DFT results

At the r2SCAN with HSE06 band edges level, a crystalline MoPt gate electrode on alumina, with 2 O/nm² at the interface (remark: a learned potential made the glass; doubtful) shows a φ_Bp of 3.618 eV.
At the r2SCAN with HSE06 band edges level, a PbTa gate electrode on alumina (remark: a learned potential made the glass; doubtful) shows a φ_Bp of 4.045 eV.